DFT results

compound, symmetry, functional, ΔHf [eV per atom]
Ga3LiNa2Te6, "I-42d, no. 122", r2SCAN+rVV10, -0.7